Simulation summary

Within r²SCAN, tetragonal intermetallic VMoCo8 (P4/m) (remark: doubtful) is found to have a mass density of 8.944 g/cc, a mean nearest-neighbour (NN) spacing of 2.486 Å, a unit cell dimension a of 5.677 Å, a lattice parameter c of 3.563 Å and an average distance from the Co site to its 12 nearest neighbors of 2.530 Å.

orthorhombic magnesium manganese mercury telluride MgMn2Hg2Te5 (Imm2) was studied in r²SCAN, where its mass density equals 5.785 g/cc, its mean nearest-neighbour (NN) spacing equals 2.776 Å, its unit cell dimension a equals 4.589 Å, its cell parameter along the b axis equals 4.589 Å, its lattice parameter c equals 31.98 Å and its average distance from the Mn site to its 4 nearest neighbors equals 2.749 Å.

Within PBEsol, tetragonal Ti2MnPd2CoAl2 (P-4m2) is found to have a mass density of 7.394 g/cc, a mean nearest-neighbour (NN) spacing of 2.588 Å, a unit cell dimension a of 4.211 Å, a lattice parameter c of 6.033 Å and an average distance from the Pd site to its 8 nearest neighbors of 2.590 Å.

rhombohedral HgIn4Sb4Te (R3m) was studied in r²SCAN, where its mass density equals 5.985 g/cc, its mean nearest-neighbour (NN) spacing equals 2.817 Å, its unit cell dimension a equals 4.642 Å, its lattice parameter c equals 56.86 Å and its average distance from the Sb site to its 4 nearest neighbors equals 2.833 Å.

tetragonal magnesium cobalt platinum boride MgCoPt2B (P4/mmm) was studied in r²SCAN, where its mass density equals 12.16 g/cc, its mean nearest-neighbour (NN) spacing equals 2.162 Å, its unit cell dimension a equals 4.158 Å, its lattice parameter c equals 3.826 Å and its average distance from the Pt site to its 2 nearest neighbors equals 2.079 Å.

Sc2PtCu2 (I4/mmm) was studied in r²SCAN, where its mass density equals 8.549 g/cc, its mean nearest-neighbour (NN) spacing equals 2.681 Å, its unit cell dimension a equals 3.321 Å, its lattice parameter c equals 14.52 Å and its average distance from the Pt site to its 14 nearest neighbors equals 2.995 Å.

Within PBEsol, orthorhombic strontium chromium oxide Sr2Cr2O5 (Pmmm) is found to have a mass density of 5.413 g/cc, a mean nearest-neighbour (NN) spacing of 2.044 Å, a unit cell dimension a of 3.780 Å, a cell parameter along the b axis of 3.841 Å, a lattice parameter c of 7.589 Å and a mean radius of the first coordination shell around the chromium site of 1.905 Å.

Within r²SCAN, orthorhombic silver zinc aluminum telluride Ag2ZnAlTe4 (Ama2) is found to have a mass density of 5.601 g/cc, a mean nearest-neighbour (NN) spacing of 2.642 Å, a unit cell dimension a of 8.739 Å, a cell parameter along the b axis of 8.938 Å and a lattice parameter c of 12.43 Å.

Within r²SCAN, hexagonal tin selenide SnSe (P63/mmc) is found to have a mass density of 5.928 g/cc, a mean nearest-neighbour (NN) spacing of 3.033 Å, a unit cell dimension a of 4.128 Å, a lattice parameter c of 7.504 Å and an average distance from the Se site to its 6 nearest neighbors of 3.033 Å. Measurements on SnSe (Pnma) find a density of 6.179 g/cm³.

Within r²SCAN, orthorhombic tantalum tungsten silicide Ta3W2Si3 (Imm2) is found to have a mass density of 13.02 g/cc, a mean nearest-neighbour (NN) spacing of 2.655 Å, a unit cell dimension a of 3.276 Å, a cell parameter along the b axis of 4.128 Å, a lattice parameter c of 18.77 Å and a mean radius of the first coordination shell around the silicon site of 2.842 Å.

monoclinic yttrium indium copper telluride YInCu2Te4 (P2/m) was studied in r²SCAN, where its mass density equals 6.195 g/cc, its mean nearest-neighbour (NN) spacing equals 2.684 Å, its unit cell dimension a equals 7.088 Å, its cell parameter along the b axis equals 4.312 Å, its lattice parameter c equals 7.409 Å and its conventional-cell β equals 95.32 deg.

tetragonal uranium copper arsenide UCuAs2 (P4/nmm) was studied in PBEsol, where its mass density equals 10.54 g/cc, its mean nearest-neighbour (NN) spacing equals 2.667 Å, its unit cell dimension a equals 3.905 Å, its lattice parameter c equals 9.324 Å and its average distance from the Cu site to its 4 nearest neighbors equals 2.501 Å. As measured, UCuAs2 (P4/nmm) has a density of 10.04 g/cm³ (tetragonal).

orthorhombic Hg2STe (Pmc21) was studied in PBEsol, where its mass density equals 7.804 g/cc, its mean nearest-neighbour (NN) spacing equals 2.623 Å, its unit cell dimension a equals 4.385 Å, its cell parameter along the b axis equals 7.566 Å, its lattice parameter c equals 7.193 Å and its average distance from the Hg site to its 4 nearest neighbors equals 2.691 Å.

Within r²SCAN, Pb3Hg3S2Te4 (P3m1) is found to have a mass density of 6.700 g/cc, a mean nearest-neighbour (NN) spacing of 2.850 Å, a unit cell dimension a of 4.513 Å, a lattice parameter c of 25.26 Å and an average distance from the Pb site to its 4 nearest neighbors of 3.062 Å.

monoclinic SnGe2Br6 (C2/m) was studied in r2SCAN+rVV10, where its mass density equals 4.443 g/cc, its mean nearest-neighbour (NN) spacing equals 2.820 Å, its unit cell dimension a equals 17.27 Å, its cell parameter along the b axis equals 4.079 Å, its lattice parameter c equals 8.017 Å and its conventional-cell β equals 100.3 deg.

Within PBEsol, monoclinic tin chromium sulfide Sn2Cr3S8 (C2/m) is found to have a mass density of 4.179 g/cc, a mean nearest-neighbour (NN) spacing of 2.387 Å, a unit cell dimension a of 12.80 Å, a cell parameter along the b axis of 7.124 Å, a lattice parameter c of 5.993 Å and a conventional-cell β of 109.1 deg.